Q: What does DFT (PBEsol) give for Na6AsPS8 (P-4)?
A: The m_e* is 0.58 m_e.

Task: estimate the DFT (r2SCAN) result for Mo2WO9 (Cmmm) (remark: doubtful: the gap is so narrow that the bands may be inverted).
Answer: m_e* 0.23 m_e

Q: What does DFT (PBEsol) give for otavite (CdCO3) (R-3c)?
A: The m_e* is 0.58 m_e.

Task: estimate the GLLB-SC result for Be2Zn3Se2Te3 (Cm).
Answer: m_e* 0.16 m_e

Task: estimate the DFT (LDA) result for SnZnSe2 (R3m) (remark: doubtful: the gap is so narrow that the bands may be inverted).
Answer: m_e* 0.30 m_e

Task: estimate the DFT (r2SCAN) result for SnPbGe2Si20 (P1).
Answer: m_e* 0.28 m_e

Task: estimate the DFT (PBE) result for YAl3Ga2N6 (Pmm2).
Answer: m_e* 0.39 m_e

Q: What does DFT (LDA) give for Sb4Se3Te3 (Pm)?
A: The m_e* is 0.24 m_e.

Q: What does DFT (PBE) give for Tl3NbSe4 (I-43m)?
A: The m_e* is 1.23 m_e.

Q: What does DFT (r2SCAN) give for WCr2Si6 (C222) (remark: doubtful)?
A: The m_e* is 0.81 m_e.

Q: What does DFT (r2SCAN) give for Ga7AlSb3As5 (Pm)?
A: The m_e* is 0.06 m_e.

Task: estimate the WC result for GaAlP2 (P3m1).
Answer: m_e* 0.27 m_e

Q: What does DFT (PBEsol) give for Ga6PN5 (P31m)?
A: The m_e* is 0.15 m_e.

Task: estimate the DFT (LDA) result for Au2BrCl (I-4m2).
Answer: m_e* 0.12 m_e

Task: estimate the DFT (PBEsol) result for Sr4Zr3SnO12 (P4/m).
Answer: m_e* 0.48 m_e

Task: estimate the DFT (PBE) result for InGa2Al3P6 (Cm) (remark: doubtful).
Answer: m_e* 0.35 m_e

Task: estimate the DFT (LDA) result for Na3BSe3 (C2/c).
Answer: m_e* 1.32 m_e

Task: estimate the DFT (LDA) result for orthorhombic GeS (Pnma).
Answer: m_e* 0.26 m_e

Q: What does DFT (PBE) give for NaAg3Li4Se4 (P-43m)?
A: The m_e* is 0.12 m_e.

Q: What does DFT (r2SCAN) give for Hf2TiSnS8 (Cm)?
A: The m_e* is 0.56 m_e.

Task: estimate the rev-vdW-DF2 result for GeSb2Se4 (R3m) (remark: doubtful: the gap is so narrow that the bands may be inverted).
Answer: m_e* 0.16 m_e

Task: estimate the DFT (r2SCAN) result for SnPtS2Se2 (Pm).
Answer: m_e* 0.71 m_e

Q: What does SCAN give for Pb4Zr2HfTiO12 (Amm2)?
A: The m_e* is 0.32 m_e.

Task: estimate the r²SCAN+D3(BJ) result for a two-dimensional structure of SnO2 (P63mc) (3 layers).
Answer: m_e* 0.29 m_e

Q: What does r²SCAN+rVV10 give for HfSnSi2O8 (P1)?
A: The m_e* is 0.88 m_e.

Task: estimate the PBE+D3 result for Cd8Zn4Se3S5Te4 (P1).
Answer: m_e* 0.10 m_e

Task: estimate the DFT (PBEsol) result for Al2ClF5 (I4/mmm).
Answer: m_e* 0.48 m_e

Task: estimate the DFT (PBE) result for YNbO4 (P21).
Answer: m_e* 1.45 m_e

Task: estimate the DFT (r2SCAN) result for Sc3BiO4Se2 (Amm2).
Answer: m_e* 0.78 m_e

Q: What does DFT (PBEsol) give for ZnCd4S4Te (I-4m2)?
A: The m_e* is 0.09 m_e.

Task: estimate the DFT (PBEsol) result for a sheet of W2SeTe3 (C2/m) (2 layers) (remark: doubtful).
Answer: m_e* 0.49 m_e

Q: What does GLLB-SC give for Mg3ZnGe2Si2N8 (P1)?
A: The m_e* is 0.30 m_e.